First-principles data

An O atom (bonded to 3 Ga; 3.58 Å from the defect) at interstitial H (charge +1; as a hydroxyl; nearest metals Ga at 2.4 Å, Ga at 2.5 Å, Ga at 2.9 Å, In at 3.0 Å and Ga at 3.1 Å) in amorphous In-Ga mixed oxide with a molar In-to-Ga ratio of 1:5 was studied in r2SCAN (remark: such values missed their lab check; a learned potential made the glass; includes a lasting rearrangement of the glass), where its C_Q(¹⁷O) equals 4.38 MHz and its asymmetry parameter of the nuclear quadrupole interaction equals 0.54.